Simulation summary

We ran r²SCAN+rVV10 with HSE06 band edges on the hexagonal ZnO(101̄0)/6H SiC(101̄0) interface, coincidence cell 3 and found that its valence band offset ΔEv (positive if lower in SiC) is -1.11 eV and its conduction band offset ΔEc (positive if lower in SiC) is -1.50 eV.
We ran r²SCAN+rVV10 with HSE06 band edges on the orthorhombic Sr₂Ta₂O₇(010)/monoclinic SrNb₂O₆(010) interface and found that its valence band offset ΔEv (positive if lower in SrNb₂O₆) is 0.0452 eV and its conduction band offset ΔEc (positive if lower in SrNb₂O₆) is -0.108 eV.
When P-3m1 MgCl2(0001) on Pnma Bi2S3(100) is calculated with r²SCAN+rVV10 with HSE06 band edges, the valence band offset ΔEv (positive if lower in Bi₂S₃) is -2.84 eV and the conduction band offset ΔEc (positive if lower in Bi₂S₃) is 2.54 eV.
We ran r²SCAN+rVV10 with HSE06 band edges on the tetragonal ZnGeAs₂(101)/hexagonal InGaO₃(112̄0) interface and found that its valence band offset ΔEv (positive if lower in InGaO₃) is 2.72 eV and its conduction band offset ΔEc (positive if lower in InGaO₃) is 0.440 eV.
When the cubic GaP(111)B/wurtz-kesterite Ag₂ZnSiS₄(010) interface is calculated with r²SCAN+rVV10 with HSE06 band edges, the valence band offset ΔEv (positive if lower in Ag₂ZnSiS₄) is 0.942 eV and the conduction band offset ΔEc (positive if lower in Ag₂ZnSiS₄) is 0.174 eV.
When the monoclinic Ga₂O₃(100)/cubic ZnGa₂O₄(100) interface is calculated with r²SCAN+rVV10 with HSE06 band edges, the valence band offset ΔEv (positive if lower in ZnGa₂O₄) is 2.01 eV and the conduction band offset ΔEc (positive if lower in ZnGa₂O₄) is 1.76 eV.
We ran r²SCAN+rVV10 with HSE06 band edges on the cubic BaF₂(111)/rhombohedral GeSb₂Te₄(0001) interface and found that its valence band offset ΔEv (positive if lower in GeSb₂Te₄) is -4.41 eV and its conduction band offset ΔEc (positive if lower in GeSb₂Te₄) is 4.19 eV.
We ran r²SCAN+rVV10 with HSE06 band edges on the rhombohedral AlF₃(101̄4)/orthorhombic ScAlO₃(100) interface and found that its valence band offset ΔEv (positive if lower in ScAlO₃) is -3.63 eV and its conduction band offset ΔEc (positive if lower in ScAlO₃) is 0.581 eV.
When the tetragonal LaOCl(001)/rock-salt MgO(100) interface is calculated with r²SCAN+rVV10 with HSE06 band edges, the valence band offset ΔEv (positive if lower in MgO) is -1.93 eV and the conduction band offset ΔEc (positive if lower in MgO) is -3.02 eV.
When the cubic CaO(100)/TiO₂(100) [P4₂/mnm] interface is calculated with r²SCAN+rVV10 with HSE06 band edges, the valence band offset ΔEv (positive if lower in TiO₂) is 2.22 eV and the conduction band offset ΔEc (positive if lower in TiO₂) is 4.15 eV.
We ran r²SCAN+rVV10 with HSE06 band edges on the fluorite CaF₂(111)/TiO₂(101) [I4₁/amd] interface and found that its valence band offset ΔEv (positive if lower in TiO₂) is -2.40 eV and its conduction band offset ΔEc (positive if lower in TiO₂) is 3.50 eV.
When Fm-3m Xe(100) on Fm-3m PbS(100) is calculated with r²SCAN+rVV10 with HSE06 band edges, the valence band offset ΔEv (positive if lower in PbS) is -3.68 eV and the conduction band offset ΔEc (positive if lower in PbS) is 2.84 eV.
When the rock-salt NaI(100)/cubic PbSe(100) interface is calculated with r²SCAN+rVV10 with HSE06 band edges, the valence band offset ΔEv (positive if lower in PbSe) is -1.83 eV and the conduction band offset ΔEc (positive if lower in PbSe) is 2.33 eV.
We ran r²SCAN+rVV10 with HSE06 band edges on the hexagonal WSe₂(0001)/hexagonal BN(0001) interface and found that its valence band offset ΔEv (positive if lower in BN) is 1.67 eV and its conduction band offset ΔEc (positive if lower in BN) is -2.43 eV.
We ran r²SCAN+rVV10 with HSE06 band edges on the trigonal SiO₂(011̄1)/cubic BAs(110) interface and found that its valence band offset ΔEv (positive if lower in BAs) is -3.75 eV and its conduction band offset ΔEc (positive if lower in BAs) is 2.36 eV.
We ran r²SCAN+rVV10 with HSE06 band edges on the orthorhombic SrZrO₃(010)/tetragonal CdGeAs₂(100) interface and found that its valence band offset ΔEv (positive if lower in CdGeAs₂) is -2.78 eV and its conduction band offset ΔEc (positive if lower in CdGeAs₂) is 2.07 eV.
When the rhombohedral ScCl₃(0001)/trigonal MgBr₂(0001) interface is calculated with r²SCAN+rVV10 with HSE06 band edges, the valence band offset ΔEv (positive if lower in MgBr₂) is -1.16 eV and the conduction band offset ΔEc (positive if lower in MgBr₂) is -1.47 eV.
When the chalcopyrite CuInTe₂(001)/monoclinic Li₃TaO₄(001) interface is calculated with r²SCAN+rVV10 with HSE06 band edges, the valence band offset ΔEv (positive if lower in Li₃TaO₄) is 3.64 eV and the conduction band offset ΔEc (positive if lower in Li₃TaO₄) is -1.69 eV.
When the antifluorite Li₂O(111)/orthorhombic Ca₃SiO(110) interface is calculated with r²SCAN+rVV10 with HSE06 band edges, the valence band offset ΔEv (positive if lower in Ca₃SiO) is -3.96 eV and the conduction band offset ΔEc (positive if lower in Ca₃SiO) is 2.16 eV.
When the cubic Li₂Te(110)/tetragonal Ca₄Sb₂O(001) interface is calculated with r²SCAN+rVV10 with HSE06 band edges, the valence band offset ΔEv (positive if lower in Ca₄Sb₂O) is -1.36 eV and the conduction band offset ΔEc (positive if lower in Ca₄Sb₂O) is 0.196 eV.
We ran r²SCAN+rVV10 with HSE06 band edges on the fluorite CaF₂(111)/tetragonal BaTiO₃(100) interface and found that its valence band offset ΔEv (positive if lower in BaTiO₃) is -2.77 eV and its conduction band offset ΔEc (positive if lower in BaTiO₃) is 3.44 eV.
We ran r²SCAN+rVV10 with HSE06 band edges on I4/mcm TlInTe2(110) on I4/mcm KInTe2(110), fit 2 and found that its valence band offset ΔEv (positive if lower in KInTe₂) is 0.589 eV and its conduction band offset ΔEc (positive if lower in KInTe₂) is -0.108 eV.
We ran r²SCAN+rVV10 with HSE06 band edges on the tetragonal HfO₂(001)/cubic BaO(100) interface and found that its valence band offset ΔEv (positive if lower in BaO) is -4.50 eV and its conduction band offset ΔEc (positive if lower in BaO) is -1.42 eV.
We ran r²SCAN+rVV10 with HSE06 band edges on the cubic Na₂S(110)/monoclinic PbTi₃O₇(100) interface, coincidence cell 3 and found that its valence band offset ΔEv (positive if lower in PbTi₃O₇) is 0.410 eV and its conduction band offset ΔEc (positive if lower in PbTi₃O₇) is 0.709 eV.
We ran r²SCAN+rVV10 with HSE06 band edges on the cubic NaCl(100)/tetragonal ZnP₂(001) interface and found that its valence band offset ΔEv (positive if lower in ZnP₂) is -3.10 eV and its conduction band offset ΔEc (positive if lower in ZnP₂) is 1.46 eV.
When the cubic Li₂S(111)/hexagonal MnTe(0001) interface is calculated with r²SCAN+rVV10 with HSE06 band edges, the valence band offset ΔEv (positive if lower in MnTe) is -0.104 eV and the conduction band offset ΔEc (positive if lower in MnTe) is 3.16 eV.
When Fm-3m KF(100) on F-43m SiGe(110) is calculated with r²SCAN+rVV10 with HSE06 band edges, the valence band offset ΔEv (positive if lower in SiGe) is -5.00 eV and the conduction band offset ΔEc (positive if lower in SiGe) is 2.40 eV.
We ran r²SCAN+rVV10 with HSE06 band edges on Fm-3m NaCl(110) on R-3m SrCN2(01-12) and found that its valence band offset ΔEv (positive if lower in SrCN₂) is -2.40 eV and its conduction band offset ΔEc (positive if lower in SrCN₂) is -0.125 eV.
We ran r²SCAN+rVV10 with HSE06 band edges on the cubic SrO(100)/monoclinic LuNbO₄(010) interface and found that its valence band offset ΔEv (positive if lower in LuNbO₄) is 1.15 eV and its conduction band offset ΔEc (positive if lower in LuNbO₄) is 0.720 eV.
When the TiO₂(112) [I4₁/amd]/orthorhombic Bi₂S₃(100) interface is calculated with r²SCAN+rVV10 with HSE06 band edges, the valence band offset ΔEv (positive if lower in Bi₂S₃) is -2.18 eV and the conduction band offset ΔEc (positive if lower in Bi₂S₃) is -0.209 eV.
We ran r²SCAN+rVV10 with HSE06 band edges on Fm-3m NaI(100) on P63mc MgTe(10-10) and found that its valence band offset ΔEv (positive if lower in MgTe) is -0.969 eV and its conduction band offset ΔEc (positive if lower in MgTe) is 0.387 eV.
We ran r²SCAN+rVV10 with HSE06 band edges on the rhombohedral KLaS₂(101̄4)/rhombohedral RbSmS₂(101̄4) interface (remark: 4f levels left out) and found that its valence band offset ΔEv (positive if lower in RbSmS₂) is -0.280 eV and its conduction band offset ΔEc (positive if lower in RbSmS₂) is 0.0756 eV.